Simulation summary

When the formation of the AsCl(NiPr2)⁺/Cl⁻ ion pair in electron collisions with free AsCl2(NiPr2) molecules is calculated with r2SCAN-D4//ωB97X-D3(BJ) (remark: not checked against measurements), the thermochemical onset at 0 K is 6.27 eV.
We ran HSE06 on a Ga dangling bond (backed by three N) with added OH near the interface of SiO2 on the polar faces of GaN (0.6 Å into the GaN from interface 1, the Ga face, (0001), of GaN against SiO2) (remark: one site in one model; the passivant also bonds to other atoms) and found that its total spin magnetic moment (q = +1) is 1 μ_B and its max. Hirshfeld spin per atom (N, q = +1) is 0.70 μ_B.